Simulation summary

compound & space group & functional & B0 [GPa] \\
\hline
2H-vanadium disulfide & P6₃/mmc & r2SCAN+rVV10 & 49 \\
NbNiAs & Pnma & r²SCAN & 201 \\
MgTaCoRu & F4̄3m & r²SCAN & 178 \\
Ba₂BiInO₆ & Fm3̄m & r²SCAN & 131 \\
Ti₃NbIn₂ & Cmmm & r²SCAN & 117 \\
Ag₃SiS₄ & Pmn2₁ & r²SCAN & 56 \\
Cs3PuO4(OH)2·3H2O & C2/c & r²SCAN & 26 \\
SrPt2Ga & R-3m & r²SCAN & 121 \\
Sc4O & Cmce & r²SCAN & 80 \\
Pb₂YSbO₆ & C2/m & r²SCAN & 140 \\
NdCo₂As₂ & I4/mmm & r²SCAN & 116 \\
Y₄Bi₃Te & I4/mmm & r2SCAN+rVV10 & 63 \\